Computed values

- a-InGaZnO₄ (cooling rate 270 K/ps), H atom (of a hydroxyl; nearest O at 0.990 and 1.85 Å; its O has In at 2.18 Å (which has 5 O), In at 2.20 Å (5 O), Zn at 2.45 Å (4 O)) at an O vacancy holding two H (charge +2; as one H on metal and a hydroxyl; the missing O was bonded to 2 In and 2 Ga; nearest metals Ga at 1.8 Å, In at 2.0 Å, Ga at 2.4 Å, In at 2.6 Å and In at 3.7 Å): LAK on r2SCAN geometries (remark: such values missed their lab check, which had only other elements; a learned potential made the glass) ²H C_Q 0.221 MHz, asymmetry parameter of the nuclear quadrupole interaction 0.02